r2SCAN+rVV10 run on GaN, external pressure of 1.5 GPa finished: relative enthalpy ΔH vs. the P63/mmc polymorph = -498.1 meV/atom
BKS (force field) run on stishovite (SiO2), external pressure of 4 GPa finished: relative enthalpy ΔH vs. the P63/mmc polymorph = -362.4 meV/atom
PBEsol run on NaS [P-62m], at 6 GPa (remark: doubtful: it includes the strain energy of another functional's geometry) finished: relative enthalpy ΔH vs. the P63/mmc polymorph = 15.03 meV/atom
PBE run on HfN [P63mc], at 5 GPa (remark: doubtful: it includes the strain energy of another functional's geometry) finished: relative enthalpy ΔH vs. the P63/mmc polymorph = 499.0 meV/atom
GFN1-xTB (tight binding) run on wurtzite GaP [P6_3mc, #186], external pressure of 1.5 GPa finished: relative enthalpy ΔH vs. the P63/mmc polymorph = -356.9 meV/atom
MACE-MPA-0 (machine-learned potential) run on CuO [F-43m, #216], external pressure of 1 GPa finished: relative enthalpy ΔH vs. the P63/mmc polymorph = -83.22 meV/atom